Computed values

Compound; Space group; Functional; Remark; Formation energy [eV per atom]
VPd2Cu; P4/mmm; rev-vdW-DF2; -; -0.2
InAlPSb; R3m; GGA-PBEsol; -; -0.1
SrSn2Te3; P-3m1; r²SCAN; -; -0.8
ZrTa3Ge2; Fmm2; PET-OMat-S (machine-learned potential); -; -0.4
AuInSn; F-43m; GGA-PBEsol; -; -0.2
Ga2Al2AsBi3; P3m1; HSE; doubtful: it includes the strain energy of another functional's geometry; -0.1
Ba2MgCdPt4In2; C222; SevenNet-0 (machine-learned potential); -; -0.7
K2NaBi; F-43m; GGA-PBEsol; -; -0.4
Hg3SSe2; I-4m2; HSE; -; -0.3
PtCuAsS2; Cmc2_1; GGA-PBEsol; -; -0.4
Na2MoF5; P4/mmm; HSE; not the ground state; -2.5
MnAlH6; R-3; PET-OMat-S (machine-learned potential); -; 0.1
CsLi2N; P1; GGA-PBEsol; -; -0.1
BaPt4Ga; F-43m; optB86b-vdW; -; -0.5
MgSc2In; Cmcm; GGA-PBEsol; -; -0.3
Co3NiSi4; R3; MS2; doubtful: it includes the strain energy of another functional's geometry; -0.4